Simulation summary

Q: What does r2SCAN meta-GGA give for AsO5V (001) (P4/n, #85)?
A: The surface energy γ is 0.1 J m-2.

Task: estimate the r²SCANh result for Ba23CuW7ReO48 (F-43m).
Answer: computed band gap 1.3 eV

Q: What does r2SCAN meta-GGA give for CaLaPb6 (Fm-3m)?
A: The computed band gap is 0.0 eV.

Q: What does GGA-PBEsol give for Hf3Ti3In2B (P-62m)?
A: The formation energy per atom is -0.3 eV atom⁻¹.

Task: estimate the r²SCAN+rVV10 result for Au2BiLa4Y (I4/mcm, #140).
Answer: net spin moment 0.1 μ_B/atom

Q: What does RPA on RPBE's orbitals, for r²SCAN's lowest face give for NbNi6Ti (Pmm2, #25)?
A: The γ_RPA is 2.51 J m-2.

Task: estimate the HSE06 hybrid DFT result for B2CaO6Sn (R-3, #148).
Answer: computed band gap 5.9 eV

Task: estimate the r²SCAN+U result for O3W (Pnma, #62).
Answer: formation energy per atom -2.1 eV atom⁻¹
Measurements on O3W (P21/c) find a formation enthalpy of -843.4 kJ/mol.

Q: What does r2SCAN meta-GGA give for AgGaLu2 (110) (Fm-3m, #225)?
A: The work function Φ is 3.8 eV.

Task: estimate the r2SCAN meta-GGA result for BiCsMg (P4/nmm, #129).
Answer: bulk modulus B 17 GPa

Task: estimate the r²SCAN+rVV10 result for Al2ReSi (P42nm, #102).
Answer: crystallographic density D_x 6.75 g/cc and energy of cohesion 5.30 eV atom⁻¹

Q: What does r2SCAN meta-GGA give for Rb3SrIO6 (C2/m)?
A: The V/N is 19 Å³ per atom.

Q: What does r2SCAN meta-GGA give for Au7HfMg8Na7O28Sb2Sn3 (P1, #1)?
A: The G is 53 GPa and the tensile modulus is 137 GPa.

Q: What does r2SCAN meta-GGA give for AlFe5Ga2 (I4/mmm, #139)?
A: The maximum local magnetic moment is 2.74 Bohr magnetons, the magnetisation μ_0M is 1.41 T, the absolute value of the spin polarization at E_F is 39 % and the E(lowest non-FM order) − E(FM) is 23 meV per magnetic atom.

Task: estimate the GGA-PBEsol result for Mo2NZn (10-11) (P63/mmc, #194).
Answer: surface energy γ 2.2 J m-2

Q: What does r²SCAN+rVV10 give for TlBiO3 (Pcca)?
A: The V/N is 16 Å³ per atom.